Computed values

WP4O12 [C2/c]; HSE; max abs(m) in W atomic spheres: 0.94 Bohr magnetons
CaUF6 [Fm-3m]; HSE; max abs(m) in U atomic spheres: 1.67 Bohr magnetons